First-principles data

| Compound | Space group | System | Theory | Remark | IP [eV] |
|---|---|---|---|---|---|
| Rb2PdF3Cl | Amm2 | (110) face, 8.9 Å film | HSE06 | - | 5.98 |
| Fe2O3 | - | slab model of the (100) surface, about 10 Å thick, with V for the outermost Fe | r2SCAN | doubtful | 4.85 |
| In2Ga2Se5Te | Cm | 2D sheet, 1 layer | r²SCAN+D3(BJ) | doubtful | 5.94 |
| MnTe2S6 | C2/m | 2D sheet, 2 layers | r2SCAN | - | 5.70 |
| Sn4PtS10 | C2/m | sheet, 2 layers | LDA | - | 6.51 |
| SrMgSe2 | R-3m | (10-10) face, 9.5 Å film | r2SCAN | doubtful: the cells may differ in a second way, such as a distortion that only some of them made, so their differences needn't come from the stated change | 4.47 |
| CsMnInCl6 | P312 | (11-20) face, 9.8 Å film | HSE06 | - | 7.39 |
| InSnCrF6 | P3 | 2D sheet, 1 layer | rev-vdW-DF2 | doubtful | 7.41 |
| BiSF | P63mc | (11-20) face, 4.0 Å film | r2SCAN | - | 5.96 |
| MgAg2SiS4 | I-42m | (100) face, 5.5 Å film | LDA | - | 5.98 |
| ZnCN2 | I-42d | (110) face, 6.2 Å film | r2SCAN | doubtful: the cells may differ in a second way, such as a distortion that only some of them made, so their differences needn't come from the stated change | 6.41 |
| Sb2S2Te | R3m | 2D sheet, 1 layer | r2SCAN | doubtful | 5.09 |
| BeZn3Se4 | R3m | (11-20) face, 7.8 Å film | HISS | - | 6.75 |
| post-perovskite MgGeO3 | - | (110) face, 10.8 Å film | HSE06 | - | 7.24 |
| AuGaS2 | R-3m | (11-20) face, 3.6 Å film | optB88-vdW | - | 6.39 |
| KZnP | - | (11-20) film, about 10 Å thick (on the ordered crystal's own axes) | HISS | - | 4.22 |
| MgBe2Zn2S5 | R3m | (11-20) surface, 5.5 Å film | r2SCAN | - | 6.43 |
| WMoS3Te | Cm | 2D sheet, 1 layer | HSE06@PBE | doubtful | 6.05 |
| Y2SSeH2 | P-3m1 | (11-20) surface, 3.8 Å film | SG4 | - | 5.53 |
| Cd3Hg2S4Te | Imm2 | (100) face, 8.5 Å film | vdW-DF2 | - | 5.62 |
| Ga3Al2PAs4 | Cm | (010) surface, 4.0 Å film | LDA | - | 5.69 |
| Ag2TlAsS4 | I222 | (001) face, 12.1 Å film | r2SCAN | - | 5.43 |
| Ca2RhF8 | C2/m | (001) face, 12.7 Å film | r2SCAN | - | 6.50 |
| PbMn2Br6 | C2/m | sheet, 1 layer | HSE06+D3(BJ) | - | 7.40 |
| Fr2NbSeBr5 | I4mm | (100) face, 15.1 Å film | HSE06 | - | 6.74 |
| NaAlF4 | Cmcm | (110) face, 7.1 Å film | PBEsol | - | 8.17 |
| InGaAl3P5 | Imm2 | (010) face, 7.8 Å film | PBEsol | - | 5.48 |
| Sr2SeBr2 | R-3m | 2D sheet, 3 layers | vdW-DF-C09 | - | 6.86 |
| AgBi2Se3Cl | P21/m | (010) face, 10.2 Å film | HISS | - | 5.88 |
| InAsS3 | - | neutral sulfur vacancy defect (next to 1 As and 2 In) in a sheet, 20-atom cell | PBEsol | doubtful | 5.49 |
| SrN6 | Fddd | (010) face, 11.5 Å film | TPSS | - | 5.64 |
| InGaP2 | Pmc21 | (110) face, 10.3 Å film | r2SCAN | - | 5.39 |